First-principles data

WC gives Pb3LaSe4 (Cmmm) an electronic density of states near the Fermi level (within about 0.2 eV) of 0.383 states/eV per atom. DFT (r2SCAN) gives Mg4Sn3 (Immm) (+1.8% shear strain between [100] and [010]) an electronic density of states near the Fermi level (within about 0.2 eV) of 0.371 states/eV per atom, a total energy per atom referenced to zero strain of 0.326 meV/atom and a shear stress of 0.228 GPa. DFT (LDA) predicts that Nb4Mo3Ni2 (P-3m1) (-1.5% uniaxial strain along [1-100]) has an electronic density of states near the Fermi level (within about 0.2 eV) of 1.095 states/eV per atom. AM05 predicts that V4TaC5 (I4/m, #87) has an electronic density of states near the Fermi level (within about 0.2 eV) of 0.560 states/eV per atom. SCAN+rVV10 gives Ti2MnFeIr2Al2 (P-4m2) (on the lattice of Hf2MnFeIr2Al2) an electronic density of states near the Fermi level (within about 0.2 eV) of 0.594 states/eV per atom, a spin polarization ratio near the Fermi energy of -2.94 % and a largest single-site spin moment (m_max) of 3.511 Bohr magnetons. DFT-PBEsol predicts that UCo4Ga (F-43m) has an electronic density of states near the Fermi level (within about 0.2 eV) of 1.229 states/eV per atom. hybrid DFT (HSE06) predicts that CuFe2Se4 (C2/m, #12) (remark: doubtful: the cell isn't fully relaxed) has an electronic density of states near the Fermi level (within about 0.2 eV) of 0.267 states/eV per atom, a spin polarization ratio near the Fermi energy of 92.19 % and a largest single-site spin moment (m_max) of 3.015 Bohr magnetons. DFT-PBEsol predicts that ZnSnAs2 (Cm, #8) (remark: doubtful: it relaxed to a cell whose proportions differ from the given one's by over 8%) has an electronic density of states near the Fermi level (within about 0.2 eV) of 0.071 states/eV per atom.